First-principles data

Compound, Symmetry, Method, Result
Sn4Pd3ScLa2, P-4m2, r²SCAN, calculated band-gap energy 0.00 eV
LaMgPd2Ga, I-4m2, r²SCAN, main component V_zz of the EFG tensor at Ga -2.01 ×10²¹ V/m²; asymmetry parameter η of the Ga EFG tensor 0.00; magnitude of C_Q(Ga) 8.31 MHz; frequency of the uppermost Ga NQR line 4.16 MHz
Zn2PdMg2, C2/c, r²SCAN, mean atomic volume 16.5 Å3/atom
ZnNiGe2O6, P21/c, r2SCAN+U, magnitude of C_Q(Ni) 5.56 MHz; frequency of the uppermost Ni NQR line 2.83 MHz
MoHf2B2, P4/mbm, r²SCAN, mean atomic volume 13.3 Å3/atom
NpLi2Cl6, P42/mnm, r2SCAN+U, formation energy from the elements -2.08 eV/atom
C26H28N6, P-1, r2SCAN+rVV10, stiffness coefficient c24 4.5 GPa; stiffness coefficient c25 0.0 GPa; stiffness coefficient c26 1.0 GPa; stiffness coefficient c34 -1.2 GPa; stiffness coefficient c35 -2.8 GPa; stiffness coefficient c36 0.2 GPa
Pd2ScSi2, Cmc21, r²SCAN, main component V_zz of the EFG tensor at Sc 0.79 ×10²¹ V/m²; asymmetry parameter η of the Sc EFG tensor 0.17; magnitude of C_Q(Sc) 4.21 MHz; frequency of the uppermost Sc NQR line 0.899 MHz